InGa4Al2Sb7 (space group R3m), -3% biaxial strain in the (0001) plane by r2SCAN => strain energy per atom 21.28 meV/atom, average in-plane stress (tensile positive) -3.942 GPa
Nb2PtAl3 (space group P63/mmc) by SCAN => density of states within about 0.4 eV of the Fermi energy 0.392 states/eV per atom